DFT results

| formula | space group | case | functional | result |
|---|---|---|---|---|
| δ′-LiAl3 | Pm-3m | (111) surface, 20.9 Å film | DFT-PBE | mean NN distance 2.826 Å; geometric slab thickness excluding atomic radii 19.00 Å; shortest interatomic contact 2.806 Å |
| MgO (001) surface | Fm3̄m, cubic | 17.0 Å thick | DFT-PBE | mean NN distance 2.119 Å; geometric slab thickness excluding atomic radii 14.93 Å; shortest interatomic contact 2.105 Å |
| zinc-blende HgSe (110) surface | F4̄3m, cubic | 17.4 Å thick | DFT-r2SCAN | mean NN distance 2.611 Å; geometric slab thickness excluding atomic radii 15.70 Å; shortest interatomic contact 2.604 Å |
| Co₂Rh | - | (001) slab, thickness ≈ 12 Å, indexed as {110} in the underlying cubic cell, Ru substituted for the outermost Co | DFT-PBEsol | mean NN distance 2.496 Å; out-of-plane distance between the outermost atoms 10.16 Å; nearest-neighbour distance from a substitution site to the rest of the slab 2.507 Å |